Computed values

formula	system	functional	remark	result
gas-phase ion-pair dissociation e⁻ + SF₃Cl → SF₂Cl⁺ + F⁻ + e⁻	-	PBE0-D3(BJ)//ωB97X-D3(BJ)	not checked against measurements	0 K thermochemical threshold energy 8.60 eV
a Si vacancy near the interface of HfO2/SiO2 on Si0.75Ge0.25(001) strained to Si	3.1 Å into the Si0.75Ge0.25 from interface 1, the upper (001) face of Si0.75Ge0.25 against SiO2	TASK	one site in one model; shallow levels aren't counted; the defect moves or rebonds away from this site	charge state stable throughout the band gap of Si₀.₇₅Ge₀.₂₅ -4 e
Cu_6 on O-terminated TiN(111), O filling every site of the next N layer	before reaction with the surface	DFT (PBEsol)	the same calculation in r2SCAN+rVV10 missed its lab check; an idealized termination; the flat form isn't level	energy of the heaped or upright form less the flat-lying form -1.09 eV
gaseous Cu(hfac)2	from the crystal with space group P-1, 1 formula unit per primitive cell	r2SCAN on an unrelaxed geometry taken from a crystal	-	energy of the S = 3/2 state relative to the S = 1/2 state 258 kJ/mol
amorphous Al2O3 with 7.2 OH per nm²	MoO2Cl2 adsorbed on a full inhibitor layer of butylphosphonic acid (bound by BuPO3H2 + OH* → PC4H10O3* + H2O; 5.4 per nm²), 1.11 nm² cell, gas at 10 Pa	transition-state theory on rev-vdW-DF2//r2SCAN+rVV10	not checked against measurements; one patch of a glass that a learned potential made; the reference layer relaxed to a lower form; the slab has a lower form; with estimated vibrations	log₁₀ of the equilibrium fractional surface coverage of the undissociated molecule at 400 °C, reactions excluded -11.0
amorphous-phase InGaZnO₄	H atom (neighbours Zn at 1.64 Å (which has 4 O), Zn at 1.77 Å (3 O); nearest O at 2.57 and 2.67 Å) at an O vacancy holding one H (charge -1; as H on metal; the missing O was bonded to 1 In, 1 Ga and 2 Zn; nearest metals Zn at 1.9 Å, Zn at 2.1 Å, In at 2.7 Å, Ga at 2.7 Å and Zn at 3.1 Å)	DFT (r2SCAN)	such values missed their lab check, which had only other elements; a learned potential made the glass; metals trap two of the electrons, and in HSE06 such forms are almost never as stable as charge +1	²H C_Q 0.060 MHz; quadrupolar asymmetry parameter η_Q 0.21
rutile TiO₂ codoped with 1 Er_Ti and 1 Ta_Ti per 8 f.u.	single-domain Cm phase, lowest-energy configuration sampled, clamped at its stress-free lattice, 0 K, parent rutile axes ordered a ≤ b	DFT (PBEsol)	the same calculation in r2SCAN+rVV10 missed its lab check; the cell is polar, so this may be a frozen ferroelectric's response; undoped rutile TiO2 comes out much too soft	dielectric constant along b between fields of ±1 MV/cm 132; induced polarisation along the b axis at 1 MV/cm, in the stiffer sense 10.88 μC/cm2; ESD at 1 MV/cm along b (stiffer bias polarity) 4.49 J/cm³; P_ind along b at 1 MV/cm (softer field polarity) 12.39 μC/cm2; energy storage density at 1 MV/cm along b, in the softer direction 5.02 J/cm³
the gas-phase dissociation CrS2⁺ (rearranged) → CrS + S⁺	-	ωB97M-V//ωB97X-D3(BJ)	not checked against measurements; unsure, as CCSD(T) disagrees; spin-contaminated	fragmentation energy at 0 K 7.07 eV
gas-phase reaction ScCl3(NH2Me) → ScCl3 + MeNH2	-	a collision-limit estimate on CCSD(T)//PBE0-D3(BJ)	not checked against measurements	log10 of an upper bound on the high-pressure rate constant in s⁻¹ at 200 °C -1.8; log10 of an upper bound on the high-pressure rate constant in s⁻¹ at 300 °C 1.6; log10 of an upper bound on the high-pressure rate constant in s⁻¹ at 400 °C 4.0
HF on the 2×1 Si(100) surface, each dimer half NH₂- and half H-terminated, with the NH₂ ends all on one side of the row	0.85 intact molecules per nm²	r2SCAN+rVV10	-	E_def,surf 0.06 eV; adsorbate deformation energy 0.14 eV; interaction energy between the distorted adsorbate and distorted surface -0.99 eV; nonlocal dispersion contribution to the adsorption energy -0.06 eV; ΔE_ZPE on adsorption 0.07 eV; highest normal-mode wavenumber of the adsorbate in the harmonic approximation 2566 cm⁻¹
clean Ru(0001)	Mo atom (bonded to 5 C, and to 4 Ru of the surface) of intact adsorbed Mo(C6H6)2, at a coverage of 0.99/nm²	PBEsol ΔSCF on r2SCAN+rVV10 geometries	its lab check passed, but had no case like this; partly dissociated, with a bond stretched by over 18%; its calibration, in a metal, may not carry over; at best metastable, as a reacted form is lower; less sure for a transition metal in a compound	binding energy E_b of the molybdenum 3d5/2 level with respect to the Fermi energy after calibration to one experimental line 227.80 eV
oxidative addition of HI to Ir(acac)(CO)₂ to form IrH(acac)I(CO)₂ in the gas phase	acac: acetylacetonate	ωB97M-V//ωB97X-D3(BJ)	-	ratio of the Eckart tunneling-corrected to the uncorrected rate constant for the highest TS at 100 °C 1; ratio of the Eckart tunneling-corrected to the uncorrected rate constant for the highest TS at 200 °C 1; ratio of the Eckart tunneling-corrected to the uncorrected rate constant for the highest TS at 300 °C 1; ratio of the Eckart tunneling-corrected to the uncorrected rate constant for the highest TS at 400 °C 1
wurtzite Zn₀.₆₇Mg₀.₃₃O with tin substituted on 4.17% of cation sites and a compensating cation-vacancy concentration of 4.17% of cation sites	zero pressure, one Zn₂₈Mg₁₆Sn₂O₄₈ SQS	r2SCAN+rVV10	-	effective coordination number of oxygen 3.9; d_mean(O), bond length 1.974 Å
non-crystalline In-Ga oxide of metal composition In:Ga = 1:5	Ga atom (bonded to 4 O at 1.79 to 1.90 Å), sample 1, generated by quenching, no defect introduced	r2SCAN with semicore states	such values missed their lab check; a learned potential made the glass	C_Q (e²qQ/h) of ⁷¹Ga -24.2 MHz
AlCl₃ on fluorinated wurtzite ZnO(101̄0) with 11.9 F/nm²	0.75 intact molecules per nm²	r2SCAN+rVV10	the surface is metastable, as it has a lower form; at best metastable, as a reacted form is lower in r2SCAN+rVV10; a bond of the surface opens	total Bader charge summed over the adsorbate atoms, net of nuclear charge 0.22 e; adsorption-induced vacuum level shift -0.15 eV
a-InGaZnO (In:Ga:Zn = 4:2:3)	O atom (bonded to 1 In, 2 Ga and 1 Zn; 2.81 Å from the defect) at an O vacancy holding two H (charge +2; as one H on metal and a hydroxyl; the missing O was bonded to 1 In, 1 Ga and 2 Zn; nearest metals Ga at 1.8 Å, Zn at 2.1 Å, In at 2.5 Å, Zn at 2.9 Å and Zn at 3.5 Å)	LAK on r2SCAN geometries	such values missed their lab check; a learned potential made the glass	¹⁷O quadrupolar coupling constant C_Q 3.91 MHz
a-Si₃N₄ (4.3 F nm⁻², 4.3 NH nm⁻²)	etch step (*N)3SiF + HF(g) → (*N)2SiF2 + *NH (HF breaking the Si-N back bond), Si site with initial bond lengths Si-F 1.58 Å and Si-N 1.73, 1.77, 1.80 Å, breaking the 1.80 Å bond, 1.16 nm² cell	r2SCAN+rVV10	one patch of a glass that a learned potential made; one site of one small amorphous model; the surface is metastable, as it has a lower form	highest occupied level of the slab relative to the vacuum level before reaction -6.24 eV; energy of the lowest unoccupied state of the initial slab, referenced to vacuum -2.20 eV; μ_⊥(TS) − μ_⊥(initial surface) per cell, positive toward the vacuum -0.19 e Å; Hirshfeld atomic charge q(N) of the reacting atom at the TS -0.30 e
gas-phase dissociative ionization e⁻ + ZnCl(OtBu) → ZnCl⁺ + OtBu + 2 e⁻	-	PBE0-D3(BJ)//ωB97X-D3(BJ)	not checked against measurements	0 K thermochemical threshold energy 12.41 eV
amorphous SiO2 with 4.1 OH per nm²	reaction O-H* + Ta(NtBu)(NMe2)3 → O-Ta(NtBu)(NMe2)2* + HNMe2 (Ta(NtBu)(NMe2)3 = (tert-butylimido)tris(dimethylamido)tantalum), 1.45 nm² cell, gas at 10 Pa	transition-state theory on optB88-vdW//r2SCAN+rVV10	r2SCAN+rVV10 missed its lab check on sticking probabilities; a lower path may exist; one patch of a glass that a learned potential made; the saddle may be that of another motion; the slab has a lower form	log₁₀ of the net reaction rate per surface site (s⁻¹) at 150 °C, side reactions ignored 4.1; log₁₀ of the net reaction rate per surface site (s⁻¹) at 250 °C, side reactions ignored 4.1; log₁₀ of the net reaction rate per surface site (s⁻¹) at 350 °C, side reactions ignored 4.0; log₁₀ of the net reaction rate per surface site (s⁻¹) at 450 °C, side reactions ignored 4.0
amorphous-phase Ga₂O₃	Ga atom (bonded to 4 O at 1.80 to 1.86 Å), sample 3, generated by quenching, no defect introduced	DFT (r2SCAN)	such values missed their lab check; a learned potential made the glass	C_Q (e²qQ/h) of ⁷¹Ga -18.4 MHz; quadrupolar asymmetry parameter η_Q 0.77
2L α-In₂Se₃ (AcBbA/BcCaB, tetrahedral sides inward)	in-plane lattice strained +1% along both axes, site letters run upward, cations lowercase and anions uppercase	r2SCAN+rVV10	not checked against measurements; a layer's own planes slip at some shifts, so it may keep its form only by symmetry	valence-band maximum (VBM) aligned to the vacuum above the slab (at a fraction 0.30 of the Γ→M line) -6.756 eV; wavefunction weight on layer 1 from the bottom at the valence band edge E_v 78 %; wavefunction weight on layer 2 from the bottom at the valence band edge E_v 22 %; zone-center conduction-band minimum (CBM) measured from the upper-surface vacuum level -5.860 eV; projected weight of the lowest-energy conduction band state on layer 1 from the bottom 48 %; projected weight of the lowest-energy conduction band state on layer 2 from the bottom 52 %
single Cl atom inserted into amorphous Ta₃₆Si₁₄N₅₀	in one cell, at the highest saddle of the easiest endless path, with nearby atoms Ta 2.25, N 2.30, Ta 2.31, Ta 2.45, N 2.53, Ta 2.79 Å away, without zero-point energy	PBEsol on rescaled r2SCAN geometries	not checked against measurements; for H in metallic glasses such barriers are mostly above the measured ones; a learned potential made the glass	activation energy of permeability (per atom, from Cl₂ gas) 3.67 eV
Si-H bond cleavage in Si(GeH₃)₂F-H (SiGe cluster model) by aqueous HF₂⁻	3 additional explicit water molecules, 1 M etchant, associative mechanism	ωB97M-V/SMD//B3LYP-D4	this method missed its lab check	reactant complex (RC) electronic energy relative to infinitely separated reactants -40.2 kJ/mol; electronic energy of the first intermediate (adduct) relative to the separated reactants -48.0 kJ/mol; electronic energy of the second transition state relative to the separated reactants (Si-F forms and H transfer) -9.1 kJ/mol; relative electronic energy of the second intermediate (adduct, separated reactants set to zero) -24.8 kJ/mol; electronic energy of the third transition state relative to the separated reactants (Si-H breaks and H transfer) -0.3 kJ/mol; ΔE_elec of the product complex vs. separated reactants -126.4 kJ/mol
gaseous VO	name: vanadium monoxide	ωB97M-V//ωB97X-D3(BJ)	-	lowest-energy spin multiplicity 4